Compound	Symmetry	Case	Method	Remark	Surface energy [J/m2]
Ra4Ta4O11	P4/mmm	(001) surface	r²SCAN	-	1.02
(0001) MnAl2Si surface	P63/mmc, No. 194	-	r²SCAN	-	1.57
(110) BaSn3S4 surface	Pm, No. 6	-	r²SCAN+rVV10	perhaps lowered by a distortion	0.44
(111) half-Heusler ZrRhSb surface	-	-	r²SCAN+rVV10	may be polar	2.10